Within PBEsol+SOC, tetragonal KGdTe4 (P4/nbm) is found to have a net magnetic moment μ of 1.15 μB per atom.
Within PET-OMAD-S+D3(BJ) (machine-learned potential), a sheet of WSTe (Imm2) (2 layers) is found to have a cleavage energy Ecl of 0.98 J/m2.
Within DFT-PBEsol, P_O in paratellurite (tellurium dioxide) (3.12% P) is found to have a total spin moment per cell of 1 Bohr magnetons and a highest spin moment of any atom of 0.381 Bohr magnetons.
Within DFT (r2SCAN), the (1 0 1) face of tetragonal ScNi2Cu4 (I4/mmm) (11.2 Å film) is found to have an avg. NN distance rNN of 2.404 Å, a slab thickness between the outermost nuclei of 9.707 Å and a shortest interatomic distance d_min of 2.322 Å.
ZrIr2Cu (P4/mmm) was studied in mBEEF, where its electronic DOS in a window of about ±0.4 eV centered on the Fermi energy equals 0.684 states/eV per atom.
Within PET-OMat-S (machine-learned potential), monoclinic Hf2Ta2GaSi (C2) is found to have a B0 of 158 GPa.
V_Y^0 in trigonal Mg3Y3PdCuAl (P3) (27-atom cell) was studied in hybrid DFT (HSE06), where its electronic DOS in a window of about ±0.4 eV centered on the Fermi energy equals 0.595 states/eV per atom.
In_Sn (site 2 of 3) in monoclinic HfSn3S8 (Pm) (1 in 6) was studied in r2SCAN+D3(BJ), where its energy of substitution equals 0.58 eV.
Ca_La^0 in tetragonal CaLa2CoBi (P4/mmm) (30-atom cell, from the pure elements) was studied in MACE-MPA-0 (machine-learned potential), where its defect formation enthalpy ΔHf equals 0.41 eV.
Cu substituting for Al (next to 6 Al and 6 Co) in Co2Al5 (P63/mmc) (1 in 20) was studied in HISS, where its electronic DOS in a window of about ±0.4 eV centered on the Fermi energy equals 0.264 states/eV per atom.
A thin (110)-oriented layer of RuNi2Cu2Al5 (about 8 Å thick (on the ordered crystal's own axes), with Pt for the outermost Al) was studied in DFT-PBEsol, where its avg. NN distance rNN equals 2.466 Å, its vertical distance between the top and bottom atoms equals 6.887 Å and its first-neighbor distance from a substitutional site to the film's host atoms equals 2.495 Å.
The (111) surface of Li2PtH6 (Fm-3m) (15.3 Å film) was studied in hybrid DFT (HSE06), where its electron affinity χ equals 2.69 eV.
Within hybrid DFT (HSE06), a neutral In vacancy (site 6 of 7) in In7P2As2Sb3 (P1) (28-atom cell, from the pure elements) (remark: doubtful: it includes the strain energy of another functional's geometry) is found to have a defect formation enthalpy ΔHf of 3.48 eV.
Li_i^0 in monoclinic KInP (C2/m) (36-atom cell, from the pure elements) was studied in AM05 (remark: doubtful: it includes the strain energy of another functional's geometry), where its defect formation enthalpy ΔHf equals 0.79 eV.
A neutral Y vacancy (12-fold site) in Y6RuSb2 (P-62m) (27-atom cell, from the pure elements) was studied in DFT-PBEsol, where its defect formation enthalpy ΔHf equals 2.23 eV.
A neutral Al vacancy (site 7 of 7) in InAl7P5As3 (Cm) (32-atom cell) was studied in DFT (r2SCAN) (remark: doubtful: the cell, or its vacuum, may be too small for this result), where its computed widest band gap in the vicinity of the Fermi level equals 1.132 eV and its computed energy gap between occupied and unoccupied states equals 0.465 eV.